[GFN1-xTB (tight binding)] GeSi6C7 [R3m], on the lattice of SnSi6C7: directionally averaged hole effective mass (harmonic mean) = 0.894 m₀
[PBEsol] brannerite-type V2CdO6, +2% biaxial strain in the (010) plane: directionally averaged hole effective mass (harmonic mean) = 1.178 m₀, elastic strain energy = 3.113 meV atom⁻¹, average in-plane stress (tensile positive) = 2.076 GPa
[PBE] MoZrLi2O6 [R3]: directionally averaged hole effective mass (harmonic mean) = 2.115 m₀
[PBE] Cs2ZnBr4 [Pnma], +1% uniaxial strain along [010]: directionally averaged hole effective mass (harmonic mean) = 1.252 m₀, elastic strain energy = 0.114 meV atom⁻¹, applied uniaxial stress (σ > 0 for tension) = 0.121 GPa
[r2SCAN] SnTi2Li4SiO10 [P-4m2]: directionally averaged hole effective mass (harmonic mean) = 1.614 m₀
[PBEsol] In3Ga2AlP6 [Cm], +2% uniaxial strain along [100]: directionally averaged hole effective mass (harmonic mean) = 0.189 m₀, elastic strain energy = 3.384 meV atom⁻¹, applied uniaxial stress (σ > 0 for tension) = 2.436 GPa
[PBE] Nb2O5 [Cmmm], +1% uniaxial strain along [001]: directionally averaged hole effective mass (harmonic mean) = 2.142 m₀
[PBEsol] chalcopyrite MgSiP2 [I-42d], +0.8% uniaxial strain along [001]: directionally averaged hole effective mass (harmonic mean) = 0.338 m₀, elastic strain energy = 0.121 meV atom⁻¹, applied uniaxial stress (σ > 0 for tension) = 0.251 GPa
[rVV10] Mo3WSe2Te6 [Imm2], +1.5% shear strain between [001] and [100] (remark: doubtful): directionally averaged hole effective mass (harmonic mean) = 1.337 m₀
[LDA] low cristobalite (SiO2): directionally averaged hole effective mass (harmonic mean) = 1.716 m₀
[PW91] ZrGa2BaO6 [P4/mmm], on the lattice of BaAl2ZrO6: directionally averaged hole effective mass (harmonic mean) = 1.067 m₀
[r2SCAN+rVV10] AlGa5N6 [R3], -2.4% biaxial strain in the (0001) plane: directionally averaged hole effective mass (harmonic mean) = 0.549 m₀, elastic strain energy = 19.74 meV atom⁻¹, average in-plane stress (tensile positive) = -12.00 GPa
[r2SCAN] Zr3Sr2BaO9 [P-3m1] (remark: doubtful): directionally averaged hole effective mass (harmonic mean) = 1.276 m₀
[PBEsol] CdZnSnO4 [Imma] (remark: doubtful): directionally averaged hole effective mass (harmonic mean) = 1.942 m₀
[rev-vdW-DF2] WO2F2 [Pmc21], -2% biaxial strain in the (100) plane (remark: doubtful): directionally averaged hole effective mass (harmonic mean) = 1.631 m₀
[PBE+D3(BJ)] WMoS2Se2 [Cm], +2.4% uniaxial strain along [001]: directionally averaged hole effective mass (harmonic mean) = 0.706 m₀, elastic strain energy = 6.123 meV atom⁻¹, applied uniaxial stress (σ > 0 for tension) = 4.485 GPa